Simulation summary

CaPbSnSrTe₄ in #10, +1% axial strain in the [010] direction
functional: HSE06
calculated Eg: 1.73 eV

intermetallic Pt₃Ni₅ in #119
functional: BEEF-vdW
calculated Eg: 0.00 eV

Y₃ScIn₄O₁₂ (yttrium scandium indium oxide) in #6
functional: rev-vdW-DF2
calculated Eg: 2.85 eV

C18H12N2O2 in C2, at 2 GPa
functional: rVV10
calculated Eg: 2.57 eV

MgTiCl₆ (magnesium titanium chloride) in #148
functional: r2SCAN
calculated Eg: 2.17 eV

AuBSe2 in I-42d
functional: r²SCAN+D3(BJ)-ATM+SOC
calculated Eg: 0.92 eV

C₅N₄ in #161, +3% (11-20) biaxial strain
functional: HSE12
calculated Eg: 8.21 eV

sodium octafluorotantalate in #15, external pressure of 8 GPa
functional: HSE03
calculated Eg: 6.96 eV

BiPSSr₄ in #107, external pressure of 2 GPa
functional: HSE06
calculated Eg: 1.19 eV

bismuth sulfide in #159, -1.6% (0001) biaxial strain
functional: r2SCAN
calculated Eg: 1.16 eV
experimental value: unstrained Bi2S3 (orthorhombic, Pnma): band gap 1.3 eV

Cd₃Cl₃Sb in #221, at the lattice parameters of Cd₃SbBr₃
functional: r2SCAN
calculated Eg: 0.00 eV

silver gallium selenide in #31
functional: MS1
calculated Eg: 0.00 eV
experimental value: AgGaSe2 (chalcopyrite, I-42d): band gap 1.83 eV (300 K)